| compound | space group | case | theory | remark | surface energy per unit area [J m⁻²] | experiment |
|---|---|---|---|---|---|---|
| SiO2 | Pna21 | (010) surface, 10.6 Å film | r2SCAN meta-GGA | doubtful: it includes the strain energy of another functional's geometry | 2.1 | SiO2 (phase not stated): mean surface energy = 0.2577 J/m² (powder, filler surface in air, sum of dispersion and polar components, gravimetric wetting measurement) |
| orthorhombic Fe<sub>2</sub>MnNi<sub>3</sub>(110) | Pmmm, orthorhombic | 4.0 Å film | PET-OMat-S (machine-learned potential) | - | 2.0 | - |
| orthorhombic Fe<sub>4</sub>Ni(010) | Fmmm, orthorhombic | 6.0 Å film | EAM (force field) | - | 1.6 | - |
| BaCd2P2 | P-3m1 | (10-11) surface, 10.3 Å film | DFT (PBE) | - | 0.4 | - |